DFT results

formula; space group; method; NN P–Se separation [Å]; NN Zn–Se separation [Å]
Zn2P2Se6; C2/m, #12; r2SCAN+rVV10; 2.19; 2.66